Simulation summary

formula	symmetry	functional	remark	result
MgHf5N6	C2/m	PET-OMAD-S (machine-learned potential)	-	G_VRH 166.5 GPa; E_VRH 402.7 GPa; Poisson's ratio from the Hill-averaged bulk and shear moduli 0.209; isotropic aggregate VP 6.057 km s⁻¹; polycrystalline transverse sound velocity 3.673 km s⁻¹; elastic Debye temperature θD 539.8 K
ordered Ge1.5Si1.5C4	R3m	PBEsol	-	G_VRH 164.6 GPa; E_VRH 392.2 GPa; single-crystal elastic constant C11 445.3 GPa; single-crystal elastic constant C12 120.1 GPa
Zr3Mn3Ge2Si	P-62m	r2SCAN	doubtful	G_VRH 83.95 GPa; E_VRH 205.2 GPa; single-crystal elastic constant C11 219.4 GPa; single-crystal elastic constant C12 57.89 GPa; single-crystal elastic constant C13 87.14 GPa; single-crystal elastic constant C33 206.1 GPa
Ag2CuSnSe4	I-42m	SevenNet-l3i5 (machine-learned potential)	-	G_VRH 10.64 GPa; E_VRH 29.77 GPa; single-crystal elastic constant C11 53.44 GPa; single-crystal elastic constant C12 44.97 GPa; single-crystal elastic constant C13 45.00 GPa; single-crystal elastic constant C33 64.37 GPa